{"formula": "WMo2Ru5", "sg": "Fmm2", "case": "neutral Mo-on-W antisite, 32-atom cell, from the pure elements", "xc": "r2SCAN meta-GGA", "formation energy [eV]": 0.03}